{"formula": "a Ga vacancy near the interface of SiO2 on GaN(1-100)", "case": "6.2 Å into the GaN from interface 2, at a site bonded to 4 N", "xc": "HSE", "remark": "one site in one model; the defect moves or rebonds away from this site", "M_tot (spin) for charge state +3 [μ_B]": 0.00, "shortest N-N distance across the vacancy in charge state +3 [Å]": 1.52}
{"formula": "gaseous IrMe", "case": "name: methyliridium", "xc": "binary-encounter-Bethe (BEB) theory on G0W0 levels//ωB97X-D3(BJ)", "remark": "not checked against measurements", "electron-impact ionization rate constant (Maxwellian EEDF, T_e = 2 eV) [m³/s]": 7.8e-16, "electron-impact ionization rate constant (Maxwellian EEDF, T_e = 3 eV) [m³/s]": 4.7e-15, "electron-impact ionization rate constant (Maxwellian EEDF, T_e = 5 eV) [m³/s]": 2.4e-14, "electron-impact ionization rate constant (Maxwellian EEDF, T_e = 10 eV) [m³/s]": 9.7e-14}
{"formula": "α-cristobalite SiO2(101) surface with 4.9 single silanol groups per nm²", "case": "O atom (in C4H10AlO3; bonded to O and C) of the adsorbed product of the step O-AlEt2* + O3 → O-AlEt(OOOEt)* (earlier: AlEt3 monomer binds at O-H and loses Et as C2H6), adsorbate coverage of 0.61 per nm²", "xc": "r2SCAN+rVV10", "remark": "the product may have lower forms", "bond distance R(O–O) [Å]": 1.43, "O-C bond distance [Å]": 1.43, "height above the topmost non-hydrogen atom of the adsorbate-free surface [Å]": 1.8}
{"formula": "In2O3 in the Ia-3 structure with 1.56% substitution of In by Ti (4.8×10²⁰ cm⁻³)", "case": "neutral dopant in a periodic supercell, site coordinated by 6 O, undoped r2SCAN lattice parameters, site symmetry 2, without SOC", "xc": "LAK on r2SCAN geometries", "remark": "not checked against measurements; another form is close in energy, and other methods may prefer it", "band velocity renormalization v/v_undoped at the Fermi surface (corrected for Brillouin-zone folding)": 0.97, "spectral weight retained by the unfolded band at E_F [%]": 97, "Ti contribution to the band at the Fermi level [%]": 0.9, "percentage contribution of the replaced atom to the undoped band at the Fermi level [%]": 0.9}
{"formula": "splitting of chemisorbed MoBr4 into adsorbed MoBr3 and a bromine adatom on Si-terminated Mo5Si3(110)", "xc": "optB88-vdW//rev-vdW-DF2", "remark": "this method puts whole depositions too far uphill", "reaction energy relative to isolated adsorbed species, without coadsorbate interactions [eV]": -2.10}
{"formula": "the reaction Ti(N(CH3)2)2Cl2* → Ti(N(CH3)2)Cl2* + N(CH3)2* on Si-terminated C54-TiSi2(111) precovered with 5.1 I per nm²", "case": "1.36 nm² cell", "xc": "optB88-vdW//rev-vdW-DF2", "remark": "the same calculation in rev-vdW-DF2 missed its lab check on clean surfaces' barriers; the surface itself rearranges; only an estimate, as no saddle converged", "activation energy from the adsorbed reactant [eV]": 0.91}
{"formula": "the reaction SiH4* + F* → SiH3* + HF* on Rh(111) precovered with 11.9 F per nm²", "case": "1.01 nm² cell", "xc": "harmonic transition-state theory on rev-vdW-DF2", "remark": "this method missed its lab check on clean surfaces' barriers; an adsorbed state may be short-lived; a lower path, on which other bonds change too, may exist", "log10 of the reverse rate coefficient in s⁻¹ per surface site at 300 °C, for unit coverages of the reacting species": -9.2}
{"formula": "the gas-phase abstraction Ru(PhEt)(chd) + F → Ru(cyclo[C(CH2CH2)CHCHCHCHCH])(chd) + HF", "case": "PhEt: ethylbenzene, chd: 1,3-cyclohexadiene", "xc": "r2SCAN-D4//ωB97X-D3(BJ)", "remark": "the same calculation in ωB97M-V missed its lab check on activation energies", "enthalpy of activation at 298 K (doublet pathway, from separated reactants) [kJ mol⁻¹]": -127.0}
{"formula": "ordered AlSb0.75As0.25", "sg": "P-43m", "case": "substitutional Ag impurity at the Al site, ordered alloy", "xc": "HSE", "closest silver–arsenic distance, charge state 0 [Å]": 2.54, "distance of the Ag atom from the lattice site, charge 0 [Å]": 0.16}
{"formula": "4H-SiC", "sg": "P63mc", "case": "P on Si's site next to a vacancy of C, on the hexagonal site of Si and the quasi-cubic site of C, net spin 1 μB at charge 0 and 0 μB at charge -1", "xc": "HSE", "(0/1−) level relative to the valence band maximum [eV]": 2.39, "(0/1−) level's depth below the conduction band minimum [eV]": 0.75}
{"formula": "amorphous In-Ga-Zn-O (In:Ga:Zn = 2:1:2)", "case": "Zn atom (bonded to 4 O; 2.42 Å from the defect) at interstitial H (charge -1; as H on metal; nearest metals In at 1.8 Å, In at 2.0 Å, Zn at 2.4 Å, Zn at 2.7 Å and In at 3.2 Å)", "xc": "r²SCAN", "remark": "such values missed their lab check; a learned potential made the glass; usually not the lowest form at this charge", "zinc-67 quadrupolar coupling C_Q [MHz]": -16.4, "EFG asymmetry parameter η": 0.73}
{"formula": "amorphous-phase LaAlO3", "case": "one Ne atom, at the minimum-energy site of one simulation cell, centre 2.56 Å from the closest atom of the guest-free glass, closest contact Ne···O = 2.64 Å", "xc": "r2SCAN on r2SCAN+rVV10 geometries", "remark": "not checked against measurements; a learned potential made the glass", "binding energy of the dissolved species in the host (free gas as zero, negative if bound) [eV]": 0.40}
{"formula": "Ar at the Σ13 (320)[001] symmetric tilt grain boundary in fcc Cu", "case": "one solute atom per 0.69 nm²", "xc": "r²SCAN", "remark": "this method missed its lab check", "impurity segregation energy from substitutional solution in bulk copper, energetically most favourable site (negative if bound) [eV]": -1.61}
{"formula": "an extra Br atom in amorphous Ru50Ta50", "case": "in one cell, at the highest saddle of the easiest endless path, with nearby atoms Ru 2.33, Ta 2.39, Ta 2.50, Ru 2.61, Ru 2.71, Ta 2.74, Ta 2.77, Ta 2.85 Å away, without zero-point energy", "xc": "r²SCAN", "remark": "not checked against measurements; a most stable site has a host atom moved to another place, and a lower one may have been missed; the chain of hops may not join up in DFT; for H in metallic glasses such barriers are mostly above the measured ones; a learned potential made the glass", "diffusion activation energy [eV]": 2.59}
{"formula": "4H-SiC (P63mc) with S on 6.25% of the Si sites (3.0×10²¹ cm⁻³)", "case": "periodic array of neutral dopants, site beside 4 C (quasi-cubic), at the undoped r2SCAN lattice, site symmetry m, no spin-orbit coupling", "xc": "TASK on r2SCAN geometries", "remark": "not checked against measurements", "calculated mean energy of the in-gap impurity band above the valence band maximum [eV]": 1.52, "calculated lower edge of the impurity band (IB) in the bandgap relative to E_V [eV]": 0.49, "calculated upper limit of the impurity-induced band of gap states above the valence band maximum (VBM) [eV]": 2.03, "in-gap impurity band (IB) occupancy [%]": 100, "in-gap IB weight on S [%]": 29, "fraction of the in-gap impurity band localized on the nearest neighbors of S [%]": 43}
{"formula": "a-GaZnO (Ga:Zn = 2:1)", "case": "Ga atom (neighbours O at 1.83, 1.90, 2.00 and 2.00 Å; nearest metal Ga at 2.83 Å; 2.13 Å from the defect) at an O vacancy (charge +1; the missing O was bonded to 3 Ga; nearest metals Ga at 1.6 Å, Ga at 2.1 Å, Ga at 2.2 Å, Ga at 3.1 Å and Zn at 3.3 Å)", "xc": "LAK on r2SCAN geometries", "remark": "a learned potential made the glass; this form is never the stable one in HSE06", "site-projected s spin magnetisation (PAW sphere) [electrons]": 0.013, "p component of the local spin magnetization in the PAW sphere [electrons]": 0.032, "d contribution to the atomic spin moment inside the PAW sphere [electrons]": 0.013}
{"formula": "amorphous W2C with one added P atom", "case": "inserted into the largest voids, then relaxed, average over sites", "xc": "PBEsol on r2SCAN geometries", "remark": "not checked against measurements; a learned potential made the glass; an estimate, as the glass settled further at some sites; the glass settled further at some sites", "E_sol (ref. bulk P) [eV]": -0.21}
{"formula": "O interstitial near the amorphous HfO2/monolayer MoS2 interface", "case": "0.1 Å into the monolayer MoS2 from interface 2, bonded to 3 Hf at charge +2, bonded to 3 Hf at charge -2", "xc": "HSE06+D3(BJ)", "remark": "one site in one model; a metastable level; includes a wider rearrangement of the stack; the defect moves or rebonds away from this site; this method missed its lab check; includes rebonding", "ΔQ between the relaxed geometries of charge states +2 and +1 [amu^½ Å]": 6.9}
{"formula": "4H-SiC (P63mc) at a substitutional Tl doping level of 7.6×10²⁰/cm³ (1.56% of C lattice sites)", "case": "r2SCAN cell dimensions of the dopant-free crystal, periodic neutral dopants, h site 4-fold coordinated by Si, local point group 3m, spin-orbit effects excluded", "xc": "r²SCAN", "remark": "not checked against measurements; another form is close in energy, and other methods may prefer it", "unfolded valence-band group velocity relative to the undoped host at the one-hole-per-dopant Fermi level": 0.93, "spectral weight retained by the unfolded valence band at the level one hole per dopant would reach [%]": 83, "percentage of valence-band character on Tl at the hole Fermi level for one hole per dopant [%]": 0.4, "pristine-crystal projected weight of the VB on the substituted atom at the level one hole per dopant would reach [%]": 1.2}
{"formula": "IrCl(CO)3(ads) on (Al,Ir)-terminated IrAl(110) (Ir precoverage = 15.6 atoms/nm²)", "case": "A = 1.02 nm²", "xc": "rev-vdW-DF2", "remark": "it may split as it lands", "net charge of the adsorbed species by Bader analysis [e]": -0.46, "adsorption-induced work function shift Δφ [eV]": 0.52, "largest harmonic frequency of the adsorbed species [cm-1]": 2018}
{"formula": "amorphous In-Ga-Zn-O (In:Ga:Zn = 1:1:2)", "case": "O atom (bonded to 1 Ga and 2 Zn; 3.17 Å from the defect) at an O vacancy holding two H (charge 0; as two H on metals; the missing O was bonded to 1 Ga and 2 Zn; nearest metals Ga at 1.9 Å, Zn at 1.9 Å, Zn at 2.1 Å, Zn at 3.1 Å and Ga at 3.3 Å)", "xc": "r²SCAN", "remark": "not checked against measurements; a learned potential made the glass; with the core hole its sign may differ", "ΔE_B(O 1s, initial state) with respect to the pristine-film O average [eV]": -0.18, "initial-state ΔBE(O 1s) vs. the same atom without the defect [eV]": 0.03}
{"formula": "amorphous In-Ga-Zn oxide (In:Ga:Zn = 1:2:1)", "case": "Ga atom (bonded to 4 O at 1.82 to 1.87 Å) (the lower in coupling of 2 such), defect-free, quenched sample 7", "xc": "r²SCAN", "remark": "such values missed their lab check; a learned potential made the glass", "⁷¹Ga QCC (C_Q) [MHz]": 10.0, "EFG asymmetry parameter η": 0.28}
{"formula": "a-InGaO (In:Ga = 3:1)", "case": "O atom (bonded to 2 In and 1 Ga at 1.92 to 2.17 Å), quenched structure 5, no defects", "xc": "r²SCAN", "remark": "such values missed their lab check; a learned potential made the glass", "¹⁷O C_Q [MHz]": 2.88, "EFG asymmetry parameter η": 0.64}
{"formula": "polar orthorhombic (Pca21) HfO2 with Y on 6.25% of the cation sites and H on 3.12% of the anion sites", "case": "stress-free, one quasi-random Hf30Y2O62H2 cell, uniform polarization reversal through the tetragonal structure", "xc": "r²SCAN", "remark": "the same calculation in r2SCAN+rVV10 missed its lab check; real films switch at far lower fields", "homogeneous-switching coercive field from the path's steepest slope, forward [MV/cm]": 16.2, "E_c,int from the path's maximum slope, backward direction [MV/cm]": 14.6}